First-principles data

Ag7Al (space group I4/mmm), (100) surface, 10.1 Å film by EAM (force field) → surface formation energy 0.99 J/m2
Ga2Ir (space group P-62m, No. 189), (10-10) surface plane, 6.1 Å film by r2SCAN → surface formation energy 1.40 J/m2
HfNbSn (space group I4/mmm), (100) surface, 4.0 Å film by r2SCAN → surface formation energy 1.97 J/m2
Ni2SnSe3 (space group P-3m1, No. 164), (0001) surface plane, 10.1 Å film by r2SCAN-L (remark: doubtful: it includes the strain energy of another functional's geometry) → surface formation energy 0.22 J/m2